HSE06 on r²SCAN geometries gives a Zn atom (bonded to 5 O; 3.92 Å from the defect) at interstitial H (charge +1; as a hydroxyl; nearest metals Zn at 2.4 Å, Zn at 2.4 Å, In at 2.6 Å, Ga at 2.7 Å and In at 2.9 Å) in a-In–Ga–Zn–O with cation ratio In:Ga:Zn = 5:1:6 (remark: such values missed their lab check; a learned potential made the glass) a quadrupole coupling C_Q of ⁶⁷Zn of -24.6 MHz.
HSE06 on r²SCAN geometries gives a Zn atom (bonded to 4 O; 2.62 Å from the defect) at interstitial H (charge -1; as a hydroxyl; nearest metals Zn at 2.6 Å, Zn at 2.6 Å, Zn at 2.6 Å, Ga at 2.6 Å and Zn at 2.8 Å) in amorphous In-Ga-Zn oxide (In:Ga:Zn = 1:3:6) (remark: such values missed their lab check; a learned potential made the glass; it may ionize in a larger cell; metals trap two of the electrons, and in HSE06 such forms are almost never as stable as charge +1; includes a lasting rearrangement of the glass) a quadrupole coupling C_Q of ⁶⁷Zn of -20.0 MHz.
HSE06 on r²SCAN geometries predicts that a Zn atom (bonded to 4 O; 3.93 Å from the defect) at an O vacancy with two H 4.1 and 4.2 Å away (charge 0; as two H on metals; the missing O was bonded to 4 In; the metals nearest to the vacant site are In at 2.3 Å, In at 2.6 Å, In at 2.6 Å, In at 2.8 Å and Zn at 3.0 Å) in non-crystalline In-Zn oxide of metal composition In:Zn = 1:2 (remark: such values missed their lab check; a learned potential made the glass) has a quadrupole coupling C_Q of ⁶⁷Zn of 23.0 MHz.
DFT-r2SCAN predicts that a Zn atom (bonded to 5 O; 3.46 Å from the defect) at an O vacancy (charge 0; the missing O was bonded to 2 Ga and 1 Zn; nearest metals Ga at 1.5 Å, Ga at 1.5 Å, Zn at 2.0 Å, Ga at 2.9 Å and Zn at 3.5 Å) in amorphous In-Ga-Zn oxide (In:Ga:Zn = 1:3:2) (remark: such values missed their lab check; a learned potential made the glass; the sign means little, as η is near 1) has a quadrupole coupling C_Q of ⁶⁷Zn of -16.9 MHz and a field-gradient asymmetry η of 0.99.
HSE06 on r²SCAN geometries gives a Zn atom (bonded to 4 O; 2.66 Å from the defect) at interstitial H (charge -1; as a hydroxyl; nearest metals Zn at 2.2 Å, In at 2.4 Å, Zn at 2.4 Å, Zn at 2.7 Å and Zn at 3.0 Å) in amorphous In-Ga-Zn oxide (In:Ga:Zn = 1:1:2) (remark: such values missed their lab check; a learned potential made the glass; it may ionize in a larger cell; metals trap two of the electrons, and in HSE06 such forms are almost never as stable as charge +1) a quadrupole coupling C_Q of ⁶⁷Zn of 23.4 MHz.
LAK on r²SCAN geometries predicts that a Zn atom (with a share of the trapped electrons; neighbours O at 1.96 and 2.08 Å; nearest metal Zn at 2.31 Å; 3.88 Å from the defect) at interstitial H (charge -1; as a hydroxyl; nearest metals Ga at 2.5 Å, Zn at 2.5 Å, Zn at 2.5 Å, Zn at 2.6 Å and Ga at 2.7 Å) in non-crystalline Ga-Zn oxide of metal composition Ga:Zn = 2:1 (remark: such values missed their lab check; a learned potential made the glass; metals trap two of the electrons; includes a lasting rearrangement of the glass; the sign means little, as η is near 1) has a quadrupole coupling C_Q of ⁶⁷Zn of 35.0 MHz and a field-gradient asymmetry η of 0.86.
LAK on r²SCAN geometries gives a Zn atom (bonded to 5 O; 3.64 Å from the defect) at interstitial H (charge -1; as H on metal; nearest metals Zn at 1.6 Å, Zn at 1.7 Å, Zn at 2.7 Å, In at 2.9 Å and Zn at 3.2 Å) in non-crystalline In-Zn oxide of metal composition In:Zn = 1:3 (remark: such values missed their lab check; a learned potential made the glass; usually not the lowest form at this charge; includes a lasting rearrangement of the glass) a quadrupole coupling C_Q of ⁶⁷Zn of 29.3 MHz.
HSE06 on r²SCAN geometries gives a Zn atom (neighbours O at 1.96, 2.01 and 2.03 Å; H at 1.68 Å; nearest metal In at 3.09 Å; 1.68 Å from the defect) at an O vacancy holding one H (charge -1; as H on metal; the missing O was bonded to 2 In and 2 Zn; nearest metals Zn at 1.9 Å, In at 2.2 Å, In at 2.3 Å, Zn at 2.3 Å and Zn at 3.0 Å) in a-In–Ga–Zn–O with cation ratio In:Ga:Zn = 3:1:1 (remark: such values missed their lab check; a learned potential made the glass; it may ionize in a larger cell; metals trap two of the electrons, and in HSE06 such forms are almost never as stable as charge +1; the sign means little, as η is near 1) a quadrupole coupling C_Q of ⁶⁷Zn of -18.4 MHz and a field-gradient asymmetry η of 0.90.
HSE06 on r²SCAN geometries gives a Zn atom (bonded to 4 O; 2.43 Å from the defect) at interstitial H (charge -1; as a hydroxyl; nearest metals Zn at 2.4 Å, In at 2.5 Å, Zn at 2.7 Å, In at 2.9 Å and In at 3.0 Å) in a-In–Ga–Zn–O with cation ratio In:Ga:Zn = 2:1:2 (remark: such values missed their lab check; a learned potential made the glass; it may ionize in a larger cell; metals trap two of the electrons, and in HSE06 such forms are almost never as stable as charge +1) a quadrupole coupling C_Q of ⁶⁷Zn of -28.1 MHz.
r²SCAN with semicore states predicts that a Zn atom (bonded to 4 O at 1.91 to 2.08 Å) (the lower in coupling of 2 such) in non-crystalline Ga-Zn oxide of metal composition Ga:Zn = 1:5 (pristine, quenched model 4) (remark: such values missed their lab check; a learned potential made the glass) has a quadrupole coupling C_Q of ⁶⁷Zn of 25.0 MHz.
DFT-r2SCAN predicts that a Zn atom (bonded to 4 O; to 5 O without the defect; 2.32 Å from the defect) at an O vacancy (charge 0; the missing O was bonded to 3 In and 1 Zn; nearest metals In at 1.9 Å, Zn at 2.3 Å, In at 2.4 Å, In at 2.5 Å and Zn at 2.8 Å) in a-In–Ga–Zn–O with cation ratio In:Ga:Zn = 2:1:3 (remark: such values missed their lab check; a learned potential made the glass; it may ionize in a larger cell) has a quadrupole coupling C_Q of ⁶⁷Zn of -20.5 MHz and a field-gradient asymmetry η of 0.37.
LAK on r²SCAN geometries gives a Zn atom (bonded to 5 O; 3.89 Å from the defect) at interstitial H (charge +1; as a hydroxyl; nearest metals Ga at 2.6 Å, In at 2.7 Å, In at 2.7 Å, Ga at 3.0 Å and Zn at 3.4 Å) in a-InGaZnO4 (remark: such values missed their lab check; a learned potential made the glass; includes a lasting rearrangement of the glass) a quadrupole coupling C_Q of ⁶⁷Zn of 21.2 MHz.